Calculated properties

6-layer WSe$_{2}$ film with stacking AbA BcB AbA CaC AbA BcB, lettered from the bottom, stacking notation starts at the bottom, capitals mark anions; rev-vdW-DF2 (remark: not checked against measurements); in-plane lattice constant held at the single-layer value: 3.299 Å; electrostatic potential jump from the vacuum below to the vacuum above: -53.6 mV; out-of-plane 2D polarization (positive upward): -0.475 pC/m
amorphous Ga-Zn oxide (Ga:Zn = 1:1), O atom (bonded to 2 Ga and 1 Zn; 3.98 Å from the defect) at an O vacancy (charge +2; the missing O was bonded to 1 Ga and 3 Zn; nearest metals Ga at 2.1 Å, Zn at 2.2 Å, Zn at 2.3 Å, Zn at 2.4 Å and Zn at 3.7 Å); r²SCAN (remark: not checked against measurements; a learned potential made the glass; without the cell's charged background, about 0.2 eV higher per unit of positive charge; with the core hole its sign may differ); initial-state O 1s core-level shift (CLS) from the mean O binding energy in the defect-free film: -0.43 eV; O 1s binding energy shift in the initial-state approximation, relative to the same atom without the defect: 0.09 eV
hexagonal boron nitride, C at the B position next to the H interstitial ($\mathrm{C_{B}}$–$\mathrm{H_{i}}$), at the measured lattice, charge +1, spin 1/2, about C3v symmetry, nucleus: H with 1 C at 1.20 Å, part of the defect and with the most spin; HSE (remark: this charge is never the stable one); ¹H A-tensor principal component of least magnitude: 458 MHz; ¹H hyperfine parameter A$_{2}$ (principal values ordered by magnitude): 458 MHz; strongest principal component of the ¹H hyperfine interaction: 507 MHz
initially bare Ge(100), with buckled dimers (p(2×2)), then modified (added F: 4.7 per nm²), recoil ejection of F from the surface, kick along the outward normal to the F atom, which has 1 F-Ge bond to the surface and is outermost, 1.28 nm² cell at 0 K; r2SCAN molecular dynamics (remark: not checked against measurements); residual outward E$_{k}$ of escaped F (est., E$_{recoil}$ = 5.18 eV): 0.10 eV; residual outward E$_{k}$ of escaped F (est., E$_{recoil}$ = 6.873 eV): 1.97 eV
amorphous oxide of Ga and Zn in the atomic ratio 2:1, 21 non-hydroxyl O atoms (those within 4 Å of the defect) at an O vacancy holding two H (charge +2; as one H on metal and a hydroxyl; the missing O was bonded to 2 Ga and 1 Zn; nearest metals Ga at 1.7 Å, Zn at 2.0 Å, Ga at 2.5 Å, Zn at 2.9 Å and Ga at 3.1 Å); r²SCAN (remark: not checked against measurements; a learned potential made the glass; includes a lasting rearrangement of the glass; without the cell's charged background, about 0.2 eV higher per unit of positive charge); average initial-state O 1s core-level binding energy shift relative to the same atoms in the defect-free structure: 0.09 eV
reaction Ti(N(CH3)2)2Cl* → Ti(N(CH3)2)Cl* + N(CH3)2* on N/Ti-terminated TiN(100); harmonic transition-state theory on r2SCAN+rVV10//rev-vdW-DF2 (remark: the same calculation in rev-vdW-DF2 missed its lab check on barriers); log10(k$_{1}$/s⁻¹), forward step, T = 200 °C: -3.1; log10(k$_{1}$/s⁻¹), forward step, T = 300 °C: -0.2; log10(k$_{1}$/s⁻¹), forward step, T = 400 °C: 1.8; log10 of the reverse rate coefficient in s⁻¹ per surface site at 300 °C, for unit coverages of the reacting species: 5.4
SiH2(NEt2)2 adsorbed on bare Pd(111), coverage 0.61 per nm², intact; vdW-DF2 (remark: the same calculation in r2SCAN+rVV10 missed its lab check; at best metastable, as a reacted form is lower in r2SCAN+rVV10); E$_{ad}$ (negative values indicate attraction to the surface): -1.00 eV
rutile germanium dioxide (space group No. 136), Tc at the Ge position ($\mathrm{Tc_{Ge}}$), ground-state structure at each charge state q; r²SCAN (remark: not checked against measurements); relaxation volume in charge state +1 with the Fermi level at the valence band maximum: 4.8 Å^3; trace of the relaxation volume tensor for q = +1, E$_{F}$ at the CBM: 13.0 Å^3
Ga dangling bond (backed by three As) with added OH near the interface of HfO2 on GaAs(110), 0.9 Å into GaAs from interface 2, the lower-side (110) GaAs–HfO$_{2}$ interface; r²SCAN (remark: one site in one model; the site was built around H, so may be tight; a lower structure may be missing; the passivant also bonds to other atoms; not checked against measurements); energy released on binding a free OH radical (positive if bound), charge 0 throughout: 4.55 eV; binding energy (bound if positive) w.r.t. the free OH radical, p-type limit with E$_{F}$ at the VBM of GaAs: 3.74 eV; ΔE$_{b}$ (positive if bound) vs. free •OH, E$_{F}$ = (E$_{VBM}$ + E$_{CBM}$)/2 of GaAs: 4.16 eV; binding energy of OH (positive for bound) referenced to the free OH radical, E$_{F}$ at the conduction-band minimum of GaAs: 4.55 eV
amorphous In-Ga oxide (In:Ga = 2:1), O atom (bonded to 3 In and 1 Ga at 2.01 to 2.37 Å), defect-free, quenched sample 4; r²SCAN (remark: such values missed their lab check; a learned potential made the glass); ¹⁷O C_Q: 1.99 MHz; quadrupolar asymmetry parameter η$_{Q}$: 0.65
tetragonal hafnium silicate (space group No. 141), La at the Hf position next to P at the Si position ($\mathrm{La_{Hf}}$–$\mathrm{P_{Si}}$), charge +1, spin 1/2, about C2v symmetry, nucleus: O with 1 Si at 1.62 Å, 1 Hf at 2.15 Å and 1 La at 2.43 Å, with the most spin, mean of 2 alike; r2SCAN on HSE06 geometries (remark: not a gapped ground state in this method); C$_{Q}$(¹⁷O): 2.86 MHz; integrated spin magnetization in the atom's Voronoi volume: 0.114 electrons
V-substituted beta-Ga$_{2}$O$_{3}$ (C2/m, Ga-site fraction 1.67%, dopant concentration 6.3×10²⁰ cm⁻³), r2SCAN cell dimensions of the dopant-free crystal, periodic neutral dopants on 6-coordinate sites with O ligands, spin-orbit effects excluded; TASK on r2SCAN geometries (remark: not checked against measurements); calculated average energy of the lowest in-gap majority-spin V d state, referenced to the valence band maximum: 2.35 eV; calculated bottom of the lowest majority-spin V d level in the gap (above the valence band edge): 2.35 eV; calculated lowest majority-spin V d defect level in the band gap, top relative to the VBM: 2.35 eV; filling of the lowest majority-spin V d level in the forbidden gap: 100 %; share on V of the lowest majority-spin V d level in the gap: 88 %
thermal atomic layer deposition of rhodium on Rh(111) from alternating pulses of RhCl3 and AlH3(N(CH3)3), doses: 10 Pa for 2 s then 100 Pa for 10 s, with 5 s purges; a mean-field microkinetic model on r2SCAN+rVV10//rev-vdW-DF2 (worse than guessing on published processes) (remark: this model missed its lab check; some by-products' volatility is assumed; saturation is unsure, as dense layers rebuild the surface; the slab's lower magnetic state isn't used; growth, off the film's composition, with solid RhAl favoured; the co-reactant alone keeps depositing its own metal; the outcome rests on a by-product's vapour pressure, which is very unsure; the cycles swing, perhaps falsely, and their mean is taken); net Rh GPC at 300 °C: 1.4 atoms/nm²
unpassivated (010) face of β-Ga$_{2}$O$_{3}$, ordered monolayer of the thiol C12H26S (R-SH → RS* + H*, R = dodecyl, H* on a surface anion); r2SCAN+rVV10 on rev-vdW-DF2 geometries (remark: not checked against measurements; the uncoated surface has a lower, rebuilt form; a small difference, which magnifies errors; at one density or more, includes a rearrangement of the surface); incremental reaction energy per added molecule (2.91 → 4.37 nm⁻², negative if exothermic): -2.5 eV
bare amorphous InGaZnO$_{4}$, band of the Al-O stretch of O bonded to Al, Ga and Zn (mixed with the Ga-O stretch of O bonded to Al, Ga and Zn; skeletal bend at Zn bonded to five O; one mode per cell) at the reacting site before the step AlMe2* → AlMe* + Me* (earlier: AlMe3 monomer dissociates at its bond to Me), cell area 1.2 nm²; rev-vdW-DF2 (remark: such values missed their lab check in r2SCAN+rVV10; one small patch, and a learned potential made the glass); ω$_{harm}$: 837 1/cm
hydroxylated monoclinic ZrO$_{2}$(001) (bridging OH density 7.5 nm⁻²), band of the Mo-O stretch of O bonded to Mo (one mode per cell) at the reacting site after the step O-H* + MoO2Cl2 → O-MoO2Cl* + HCl, cell area 1.1 nm²; GGA-PBEsol (remark: not checked against measurements; the product may have lower forms); infrared band strength per cell for out-of-plane polarisation: 74 km/mol